DFT results

Compound & Space group & Case & Functional & Remark & Result \\
\hline
ionizing electron–Cr(C6H6)(CO)2 collision in the gas phase that yields the Cr(C6H6)(CO) cation, a neutral CO fragment and 2 free electrons & - & - & B2GP-PLYP-D3(BJ)//ωB97X-D3(BJ) & not checked against measurements; a ground state's spin is unsure; spin-contaminated & minimum energy thermochemically required for the reaction at 0 K 6.55 eV \\
hexagonal La2O3 & P-3m1, trigonal & N on the O site (N_O), spin-polarized, total moment 1 μB at charge state +2 and 0 μB at charge state +1 & DD-r2SCAN & one charge is never the lowest (negative U); such barriers missed their lab check, and real ones can be far lower & classical e⁻ capture barrier (CCD curve crossing, q_initial = +2) 1.24 eV; Marcus barrier height for electron trapping at the defect with charge +2 0.91 eV \\
the gas-phase protolysis Mo(CH3O)2Cl2 + CH3OH → Mo(CH3O)3Cl + HCl & - & - & collision-limit rate theory on ωB97M-V//ωB97X-D3(BJ) & this method missed its lab check on rates; no saddle was found, and the real rate may be far lower & log10 of an upper limit on the reaction probability per collision at 100 °C in the high-pressure limit -4.4; log10 of an upper limit on the reaction probability per collision at 200 °C in the high-pressure limit -3.8; log10 of an upper limit on the reaction probability per collision at 300 °C in the high-pressure limit -3.4; log10 of an upper limit on the reaction probability per collision at 400 °C in the high-pressure limit -3.1 \\
the aqueous cleavage of the Cd-S bond of Cd(OH)(H2O)2-SH (a cluster model of CdS) by water & - & 3 further explicit waters, in pure water, hydrolysis & ωB97M-V/C-PCM//B3LYP-D4 & this method missed its lab check; the change with temperature is unreliable; the metal has fewer neighbors than in many solids, so may react far more easily than its film; the metal may hold too few waters; ωB97M-V's barriers on metals are below measured ones & per-bond log10 TST rate (rate in s⁻¹) in water alone at T = 80 °C 3.1; per-bond log10 TST rate (rate in s⁻¹) in water alone at T = 160 °C 4.2 \\